DFT results

In the lab, unstrained ZrO2 (phase not stated) shows a static permittivity of 25 (approximate value).
Task: estimate the r²SCAN result for anatase-type ZrO2 (biaxially strained by +2% in the (001) plane, cell otherwise fixed).
Answer: low-frequency dielectric constant 18.4

Q: What does GGA-PBE give for CaHI (P63/mmc)?
A: The low-frequency dielectric constant is 13.2.

Task: estimate the GGA-PBEsol result for cristobalite-type BPO4 (biaxially strained by +1.6% in the (001) plane, cell otherwise fixed).
Answer: low-frequency dielectric constant 4.9

Q: What does GGA-PBEsol give for CsAu3Se2 (P-3m1)?
A: The low-frequency dielectric constant is 9.5.

Task: estimate the GGA-PBE result for 2H-CuGaO2 (biaxially strained by +2% in the (0001) plane, cell otherwise fixed) (remark: doubtful).
Answer: low-frequency dielectric constant 11.3

Q: What does GGA-PBEsol give for CsInO2 (P63/mmc) (pressure: 4 GPa)?
A: The low-frequency dielectric constant is 11.8.

In the lab, unstrained LiCl (NaCl type, Fm-3m) shows a static permittivity of 12 (infrared reflectivity oscillator fit).
Q: What does GGA-PBEsol give for rocksalt LiCl (-1% equibiaxial strain in (001))?
A: The low-frequency dielectric constant is 11.2.

Q: What does GGA-PBEsol give for TeSO6 (R-3) (pressure: 1.5 GPa)?
A: The low-frequency dielectric constant is 20.8.

Q: What does GGA-PBE give for ordered GeS0.5Se1.5 (C2) (under uniaxial strain of +0.8% in the [001] direction)?
A: The low-frequency dielectric constant is 9.8.

Task: estimate the GGA-PBE result for ordered RbCl0.5Br0.5 (P4/mmm) (-1.5% equibiaxial strain in (001)).
Answer: low-frequency dielectric constant 8.6

Q: What does GGA-PBEsol give for Zn3S2Se (Imm2) (biaxially strained by -3% in the (010) plane, cell otherwise fixed)?
A: The low-frequency dielectric constant is 8.8.

Task: estimate the GGA-PBE result for CsCu3S2 (P-3m1) (under uniaxial strain of -4.5% in the [1-100] direction).
Answer: low-frequency dielectric constant 7.1

Task: estimate the GGA-PBEsol result for Ba2PbTiO6 (Fm-3m).
Answer: low-frequency dielectric constant 44.6

Task: estimate the GGA-PBEsol result for In2Al3P5 (Imm2) (-1% biaxial strain in the (100) plane) (remark: doubtful).
Answer: low-frequency dielectric constant 11.6

Task: estimate the PBE+D3(BJ) result for Al4Se3S (Pm) (remark: doubtful).
Answer: low-frequency dielectric constant 8.5

When CaTiO3 (Pnma) is measured, the static permittivity is 160 (ceramic, at 1 kHz).
Q: What does GGA-PBE give for CaTiO3 (P4mm)?
A: The low-frequency dielectric constant is 21.3.